Simulation summary

* decomposition of surface-bound Ta(CH3O)3 to surface-bound Ta(CH3O)2 and CH3O on aluminum-terminated Al3Ta(110): optB88-vdW//rev-vdW-DF2 (remark: the same calculation in rev-vdW-DF2 missed its lab check) activation barrier from the adsorbed reactant 0.72 eV
* SiH3SiH2* → SiH3* + SiH2* on the Si-terminated C49-TiSi2(021) surface (a < c < b): rev-vdW-DF2 (remark: this method missed its lab check) activation barrier from the adsorbed reactant 0.45 eV